First-principles data

At the r²SCAN+rVV10 level, K₄SnSiS₆ (P1) shows an energy above the ground-state hull of 7 meV per atom, an energy of cohesion of 3.73 eV atom⁻¹, a density ρ of 2.45 g/cm^3 and a formation enthalpy with spin-orbit coupling of -1.198 eV atom⁻¹.

At the r2SCAN level, intermetallic Y₂IrPtIn₄ (Amm2) shows a compression modulus of 102 GPa.